Computed values

Calculations on a neutral selenium-site vacancy (next to 3 Ti) in TiSnS2Se2 in P3m1, No. 156 (vs. pure elements, 24 atoms/cell) with SevenNet-l3i5 (machine-learned potential) (remark: doubtful: it includes the strain energy of another functional's geometry) yield a formation energy of 1.59 eV. With PET-MAD-S 1.6 (machine-learned potential), we obtain for a neutral W vacancy in WMoC in P21212 (24-atom cell, from the pure elements) a formation energy of 2.30 eV.